Simulation summary

the Ag-Au-Sn compound Ag₂AuSn (No. 123) was studied in rVV10, where its average DOS within approximately ±0.2 eV of the Fermi level equals 0.314 states/eV per atom and its average electron speed at the Fermi level equals 11.15 10⁵ m/s. Within PBEsol, VSi₂C₃ (No. 36) (ordered Cmc21 structure with 44% unlike-atom pairs) is found to have a magnetic moment per atom of 0.15 μ_B/atom. InSeO₃H (No. 2) was studied in MS2, where its calculated band-gap energy equals 2.60 eV. Within r2SCAN+D3(BJ), C₈H₁₂O₄ (No. 2) is found to have a distance from O to its farthest first-shell neighbor of 1.217 Å. NiAg8In5 (Amm2) (at 20 GPa) was studied in PET-OMAD-S (machine-learned potential), where its V/N equals 15.5 Å³/atom. kagome FeGe was studied in MS2, where its magnetic moment per atom equals 0.69 μ_B/atom. Experiment gives FeGe (B20, P213) a saturation moment per atom of 0.5 μB (bulk, field-saturated helimagnet). AcRuCoO6 (P312) was studied in PBEsol, where its magnetic moment per atom equals 0.21 μ_B/atom. CuAg3Mo2Te8 (F222) (+2% biaxial strain in the (010) plane, other dimensions held) was studied in GW (G₀W₀@r2SCAN), where its calculated min. direct gap equals 1.025 eV. the Re-Cr-Mn compound Re₂CrMn₃ (No. 166) was studied in HSE06, where its average DOS within approximately ±0.2 eV of the Fermi level equals 0.493 states/eV per atom, its Voigt–Reuss–Hill shear modulus equals 151.5 GPa, its Young's modulus (Voigt–Reuss–Hill average) equals 399.8 GPa, its elastic tensor component C11 equals 558.6 GPa, its elastic tensor component C12 equals 278.8 GPa and its elastic tensor component C13 equals 261.8 GPa. Within GW (G₀W₀@r2SCAN), In2Ga3As5 (Imm2) is found to have a calculated min. direct gap of 0.867 eV. Measurements on Ga0.6In0.4As (alloy, F-43m) find a band gap of 0.9 eV (polycrystal, direct, n-type, extrapolated to 0 K, optical absorption). the Sr-Pt-Au compound Sr₆Pt₂Au (No. 162) ((0001) plane strained biaxially by +1.2%) was studied in optB88-vdW, where its V/N equals 38.4 Å³/atom. MnCo2Al (Fm-3m) (+0.8% biaxial strain in the (110) plane) was studied in PBEsol+DMFT, where its calculated band-gap energy equals 0.00 eV. Within MS-B86bl, In₃Al₃P₅Sb (No. 156) is found to have an average DOS within approximately ±0.4 eV of the Fermi level of 0.074 states/eV per atom. the tungsten manganese germanide WMn₂Ge (No. 123) ((001) plane strained biaxially by +0.75%) was studied in WC, where its average DOS within approximately ±0.2 eV of the Fermi level equals 0.437 states/eV per atom and its average electron speed at the Fermi level equals 3.376 10⁵ m/s. TaNiGe (Imm2) was studied in SevenNet-0 (machine-learned potential), where its bulk elastic modulus equals 171 GPa. Within r2SCAN+rVV10, the Ta-W-Co compound Ta₆W₅Co (No. 71) is found to have a V/N of 16.3 Å³/atom.